At the r2SCAN level, niobium diffusion in the Mo lattice (remark: this method missed its lab check) shows an energy of the substitutional Nb above the most stable state of Nb there of 0.00 eV and an energy of the pair of substitutional Nb and a vacancy on Mo sites above the most stable state of Nb there of 3.05 eV.